When Ag2PbTe3 (Imm2) (elements: Ag and Pb) is calculated with r2SCAN+rVV10, the lowest E_f(Ag_Pb + Pb_Ag) is 0.53 eV.